Calculated properties

PtPdV₆Si₄ (Pm) / hybrid DFT (HSE06) / density of states within about 0.4 eV of the Fermi level 0.427 states/eV per atom
Pt₂In₃ (P-3m1), tantalum substituting for indium (Ta(In)) (6-fold site), 1/18 substitution / r2SCAN+rVV10 / density of states within about 0.4 eV of the Fermi level 0.283 states/eV per atom
Sr₃AuSn₃ (P-1), neutral vacancy on the tin sublattice (V(Sn)) (next to 1 Au and 1 Sn), 28-atom supercell / hybrid DFT (HSE06) / density of states within about 0.4 eV of the Fermi level 0.254 states/eV per atom
CdI2-type zirconium ditelluride, lutetium substituting for zirconium (Lu(Zr)), 1/9 substitution / r2SCAN+D3(BJ) / density of states within about 0.4 eV of the Fermi level 0.210 states/eV per atom
Hf₂AlGe₄ (P-4m2), zirconium substituting for hafnium (Zr(Hf)), 1/8 substitution / rev-vdW-DF2 / density of states within about 0.4 eV of the Fermi level 0.271 states/eV per atom
2H-silver nickelate (P6₃/mmc), cobalt substituting for silver (Co(Ag)), 1/8 substitution / DFT-PBEsol (remark: doubtful) / density of states within about 0.4 eV of the Fermi level 0.483 states/eV per atom / spin polarisation near the Fermi level 61.33 % / net spin moment of the cell 5.208 μB / largest spin moment on one atom 1.549 μB
Rh₇Ni (Fm-3m), copper substituting for nickel (Cu(Ni)), 1/4 substitution / hybrid DFT (HSE06) / density of states within about 0.4 eV of the Fermi level 0.789 states/eV per atom / spin polarisation near the Fermi level -12.87 % / net spin moment of the cell 10.55 μB / largest spin moment on one atom 1.361 μB
La₂Cu₃GaGe₄ (P-4m2), neutral gallium antisite on the germanium site (Ga(Ge)) (site 2 of 3), 30-atom supercell / DFT (r2SCAN) / density of states within about 0.4 eV of the Fermi level 0.262 states/eV per atom
super-Cmcm indium(III) antimonide, calcium substituting for indium (Ca(In)) (site 2 of 2), with 16.7% calcium / WC / density of states within about 0.4 eV of the Fermi level 0.380 states/eV per atom
TiVInC (P-3m1), neutral C vacancy (next to 6 V), 32-atom cell / DFT (r2SCAN) / density of states within about 0.4 eV of the Fermi level 0.473 states/eV per atom
Ti3In (Pm-3n), neutral In-on-Ti antisite, 32-atom cell / DFT-PBEsol / density of states within about 0.4 eV of the Fermi level 1.321 states/eV per atom
UIrSn (P-62m) / hybrid DFT (HSE06) / density of states within about 0.4 eV of the Fermi level 0.275 states/eV per atom / spin polarisation near the Fermi level 32.62 % / largest spin moment on one atom 1.995 μB